Crystal & Space group & Functional & Enthalpy of mixing ΔH_mix from the P1 end members K2Sb2STe2Se and Cs2Sb2STe2Se [meV atom⁻¹] \\
\hline
CsKSb2STe2Se & P1 & AM05 & -2.363 \\